Computed values

We ran rev-vdW-DF2 on Ru(Me-amd)2(CO)2 adsorbed on Ru(10-15) precovered with 17.7 Si per nm² (1.69 nm² cell, Me-amd: N,N'-dimethylacetamidinate) (remark: the layer is metastable) and found that its C–O bond length in the adsorbate is 1.16 Å.